Al₂GeSe in I-42d by DFT (PBEsol) -> direction-averaged hole mass mh (harmonic mean) 0.522 m₀, Hill shear modulus 30.83 GPa, modulus of elasticity (Hill average) 79.00 GPa, C11 85.74 GPa, C12 48.76 GPa
SiH₃I in Pmn2₁ by HSE06+D3 -> longest H–neighbour distance in the first coordination sphere 1.478 Å
Nb₄InC₂Te in P-6m2 by r2SCAN-L -> cell volume per atom 16.1 Å^3/atom
CrCo₂ in P6₃/mmc by SG4 -> incompressibility 275 GPa
BaInAlTe4 in P4/nbm by r2SCAN meta-GGA -> unit-cell edge length a 8.709 Å, unit-cell edge length c 7.056 Å, ρ_calc 4.899 g/cc, nearest-neighbor distance averaged over all atoms 2.815 Å, Ba–neighbour distance averaged over the 8 closest atoms 3.630 Å
ordered Ga₀.₂Al₀.₈N in R3m, pressure: 4 GPa by DFT (PBEsol) -> cell volume per atom 10.5 Å^3/atom
Sc₆Co₃NiZn₂ in I4mm by DFT (PBEsol) -> ΔHf -0.39 eV atom⁻¹
AgLi₂LaP₂ in P-3m1 by HSE06 hybrid DFT -> calculated minimum direct energy gap 0.903 eV, direction-averaged hole mass mh (harmonic mean) 0.391 m₀
A15 Mo3Al in Pm-3n by PET-OMAD-S (machine-learned potential) (remark: without LO-TO splitting) -> highest phonon wavenumber at q = 0 (without LO–TO splitting) 351 cm^-1
CsScGeBr₆ in P312, pressure: 4 GPa by DSH -> calculated band gap Eg 4.34 eV
Sb₂S₂Se in R-3m by HSE06+D3 -> unit-cell edge length a 3.915 Å, unit-cell edge length c 28.66 Å, ρ_calc 5.061 g/cc, nearest-neighbor distance averaged over all atoms 2.714 Å, shortest S–neighbor distance in the first coordination shell 2.652 Å, longest S–neighbour distance in the first coordination sphere 2.652 Å
beta-ZrSi in Cmcm, +2% biaxial strain in the (010) plane by HISS (remark: doubtful) -> average electron speed at the Fermi level 5.084 10⁵ m/s
V₂Mn in I4/mmm, -0.5% equibiaxial strain in (110) by HISS -> calculated band gap Eg 0.00 eV
Pb₂CdSnSe₄ in R-3m by r2SCAN meta-GGA -> cell volume per atom 27.2 Å^3/atom
TbOF in P4/nmm, lattice parameters set to ErOF values by r2SCAN meta-GGA -> magnetization M 2.00 μ_B/atom
Rb₂InBiCl₆ in R3 by r2SCAN meta-GGA -> ρ_calc 3.339 g/cc, nearest-neighbor distance averaged over all atoms 2.877 Å, unit-cell edge length a 7.947 Å, mean Rb-site bond distance (CN = 6) 3.391 Å
chalcopyrite BeGeN₂ by PET-OMat-S (machine-learned potential) -> Hill shear modulus 138.5 GPa, modulus of elasticity (Hill average) 334.2 GPa, C11 306.3 GPa, C12 130.8 GPa, C13 126.9 GPa, C33 328.6 GPa
SrScZn4 in Pmmm by DFT (PBEsol) (remark: without LO-TO splitting) -> highest phonon wavenumber at q = 0 (without LO–TO splitting) 219 cm^-1
BeZn₃Te₄ in P-43m by DFT (PBEsol) -> lowest q = 0 optical phonon frequency ν_opt (minus sign if imaginary) 59.35 cm^-1, ⟨ε∞⟩ 8.592, directionally averaged long-wavelength refractive index 2.931, Δn (ne − no) 0.000
Zr3C2N in I4/mmm by PET-OMAD-S (machine-learned potential) (remark: without LO-TO splitting) -> highest phonon wavenumber at q = 0 (without LO–TO splitting) 590 cm^-1
Sr₂CaO₂ClBr in I4mm by HSE06 hybrid DFT (remark: doubtful: it includes the strain energy of another functional's geometry) -> ΔHf -2.65 eV atom⁻¹
InGa₃AlSb₅ in R3m by GAM (remark: without LO-TO splitting) -> highest phonon wavenumber at q = 0 (without LO–TO splitting) 295 cm^-1
Ba₂FeO₂F₂ in I4/mmm by r2SCAN meta-GGA -> lowest q = 0 optical phonon frequency ν_opt (minus sign if imaginary) 89.71 cm^-1
CaPdCu₄ in F-43m, lattice parameters set to CaPdAg₄ values by HISS (remark: without LO-TO splitting) -> highest phonon wavenumber at q = 0 (without LO–TO splitting) 138 cm^-1